DFT results

180° domain boundary on (314̄0) in wurtzite GaN, at -1% biaxial strain transverse to the polar axis, IDB* domain wall, kink-to-kink distance 3½ cells, step carried by the kinks already present by r2SCAN+rVV10 (remark: this method missed its lab check) => expansion perpendicular to the domain wall 5 pm
180° domain boundary on (112̄0) in wurtzite GaP, armchair-type inversion domain boundary, (0001) biaxial strain +3% by r2SCAN+rVV10 (remark: this method missed its lab check) => expansion perpendicular to the domain wall 10 pm
180° domain boundary on (112̄0) in wurtzite InN, armchair boundary between domains of opposite polarity by r2SCAN+rVV10 (remark: this method missed its lab check; one structure has almost no gap) => expansion perpendicular to the domain wall 7 pm
180° domain boundary on (213̄0) in wurtzite SiC, at +2% biaxial strain transverse to the polar axis, IDB* domain wall, kink-to-kink distance 2½ cells, step carried by the kinks already present by r2SCAN+rVV10 (remark: this method missed its lab check) => expansion perpendicular to the domain wall 4 pm
180° domain boundary on (101̄0) in wurtzite CuBr, zigzag-oriented inversion boundary, IDB* structure by r2SCAN+rVV10 (remark: this method missed its lab check) => expansion perpendicular to the domain wall -22 pm
180° domain boundary on (112̄0) in wurtzite AlN, armchair-type inversion domain boundary, (0001) biaxial strain +3% by r2SCAN+rVV10 (remark: this method missed its lab check) => expansion perpendicular to the domain wall 4 pm
180° domain boundary on (101̄0) in wurtzite LiI, m-plane IDB*, +3% basal-plane biaxial strain by r2SCAN+rVV10 (remark: this method missed its lab check) => expansion perpendicular to the domain wall 6 pm
the 180° domain wall on (11-20) in wurtzite CdS, the armchair inversion boundary by r2SCAN+rVV10 (remark: this method missed its lab check) => expansion perpendicular to the domain wall 12 pm
180° domain boundary on (112̄0) in wurtzite ZnO, armchair boundary between domains of opposite polarity by r2SCAN+rVV10 (remark: this method missed its lab check) => expansion perpendicular to the domain wall 8 pm
180° domain boundary on (314̄0) in wurtzite CdSe, at +3% biaxial strain transverse to the polar axis, IDB* domain wall, kink-to-kink distance 3½ cells, step carried by the kinks already present by r2SCAN+rVV10 (remark: this method missed its lab check) => expansion perpendicular to the domain wall 11 pm
180° domain boundary on (112̄0) in wurtzite ZnS, armchair boundary between domains of opposite polarity by r2SCAN+rVV10 (remark: this method missed its lab check) => expansion perpendicular to the domain wall 9 pm
the 180° domain wall on (31-40) in wurtzite MgS, an IDB* with a kink every 3½ cells, whose step moves those kinks by r2SCAN+rVV10 (remark: this method missed its lab check) => expansion perpendicular to the domain wall 8 pm
180° domain boundary on (314̄0) in wurtzite MgSe, IDB* structure, kink-kink separation 3.5 cells, kink-mediated wall motion using the existing kinks by r2SCAN+rVV10 (remark: this method missed its lab check) => expansion perpendicular to the domain wall 8 pm